Computed values

[DFT-r2SCAN] tetragonal AlAu5Ca [I-4m2]: lattice constant a = 7.083 Å, lattice constant c = 5.286 Å, density = 13.17 g/cm³, mean distance to the nearest neighbour = 2.791 Å, mean distance from Al to its 10 nearest neighbours = 2.832 Å